Formula & Case & Functional & d(H–Al) of the new bond in the product [Å] \\
\hline
(01$\bar{1}$2) surface of α-AlF$_{3}$ at its hexacoordinate site & ligand transfer F* + AlH(CH3)2 → H* + AlF(CH3)2, which hands H to a top Al atom (originally bonded to 6 F), 1.92 nm² surface cell & r²SCAN+rVV10 & 1.57 \\